Calculated properties

When the band of the Si-H stretch of SiH3 bonded to Si (the lower in wavenumber of 2 such; one mode per cell) at the reacting site after the step Si2H6(g) → Si2H5* + H* (at the two atoms of one dimer (bare Si and bare C)) on clean Si(001)-(2×1) surface (slab model with a cell area of 2.4 nm²) is calculated with r2SCAN+rVV10 (remark: the product may have lower forms), the average bond length for the stretching mode is 1.501 Å and the Cartesian harmonic force constant k coupling the two atoms along their bond is 14.5 eV/Å².
We ran rev-vdW-DF2 on the band of the Si-O stretch of OH bonded to Si (mixed with the motion of the slab's own bonds; 4 modes per cell) on TMS-functionalized SiO$_2$(101) (α-cristobalite, 2.4 OTMS and 2.4 OH per nm²) (slab model with a cell area of 1.6 nm²) (remark: one of several forms of this termination) and found that its average bond length for the stretching mode is 1.636 Å.
We ran GGA-PBEsol on the band of the O-H stretch of OH bonded to Hf (one mode per cell) at the reacting site before the step O-H* + SiMe2(NMe2)2 → O-SiMe2(NMe2)* + HNMe2 on hydroxyl-terminated monoclinic HfO$_2$(-111) with 2.3 terminal and 2.3 bridged OH per nm² (slab model with a cell area of 1.3 nm²) and found that its average bond length for the stretching mode is 0.972 Å.
We ran r2SCAN+rVV10 on the band of the Si-Si stretch of SiH3 bonded to Si (mixed with the motion of the slab's own bonds; one mode per cell) at the reacting site after the step SiH4(g) → SiH3* + H* (at the two atoms of one dimer (bare Si and bare Si)) on clean Si0.75Ge0.25(001)-2×1 (slab model with a cell area of 2.4 nm²) (remark: the product may have lower forms) and found that its average bond length for the stretching mode is 2.334 Å, its Cartesian harmonic force constant k coupling the two atoms along their bond is 9.1 eV/Å² and its fraction of the band's vibrational character from the assigned motion is 69 %.